Calculated properties

TiAl2 (Cmmm) (-1% uniaxial strain along [010]) was studied in PBE, where its first-shell Ti bond distance (max.) equals 2.996 Å and its ⟨ε$_{⊥}$⟩ equals 0.242 %.

the Ti-Ta-Ru-Co compound TiTaRuCo$_{5}$ (Pmm2, no. 25) (+1% (100) biaxial strain) was studied in r2SCAN, where its first-shell Ti bond distance (max.) equals 2.601 Å and its lattice strain Δd/d$_{0}$ of the (100) planes equals -1.016 %.

CaSrTi2O6 (Amm2) (-3% biaxial strain in the (001) plane) was studied in r2SCAN, where its first-shell Ti bond distance (max.) equals 2.056 Å and its lattice strain Δd/d$_{0}$ of the (001) planes equals 2.389 %.

Within r2SCAN, Ti8CN7 (Cmmm) (+1% biaxial strain in the (001) plane) is found to have a first-shell Ti bond distance (max.) of 2.171 Å and a lattice strain Δd/d$_{0}$ of the (001) planes of -0.417 %.